[PBE+U] CsRbMn2F10 (Pmc21, #26): volume = 17.6 Å³ per atom
[SevenNet-l3i5 (machine-learned potential)] ScInSi2O7 (C2), -1% biaxial strain in the (010) plane: volume = 12.0 Å³ per atom
[RPBE] HgSbS2 (P3m1, #156) (remark: doubtful): density of states within about 0.2 eV of the Fermi level = 0.719 states/eV per atom, mean Fermi velocity = 2.653 10⁵ m/s
[DFT-HSE06] rhombohedral BaTiO3, -2% [0001] uniaxial strain: theoretical smallest direct gap = 4.254 eV [lab value: unstrained BaTiO3 (P4mm): smallest direct gap 3.05 eV (298 K, optical absorption)]